Computed values

formula  system  functional  remark  oxygen partial atomic charge (IAO scheme, ground state) [e]
SiO2-covered Si(111)  O atom (bonded to 2 Si at 1.60 Å with an angle of 134°; 3.0 Å from the defect's centre; 5.2 Å into the amorphous SiO2 from the interface) at interstitial H (charge -1; 6.0 Å into the amorphous SiO2 from the interface) in a stack  HSE  one small model of the interface  -0.92